Within r2SCAN+rVV10, Cs2Ag2SrI6 (space group C2/m) is found to have a Cs 5p electron count per atom (filled states) of 6.0, an occupied Cs 5p band center relative to the valence band maximum of -7.71 eV, an Ag 4d electron count per atom (filled states) of 9.9, an occupied Ag 4d band center relative to the valence band maximum of -2.94 eV, an I 5p electron count per atom (filled states) of 5.6 and an occupied I 5p band center relative to the valence band maximum of -1.47 eV.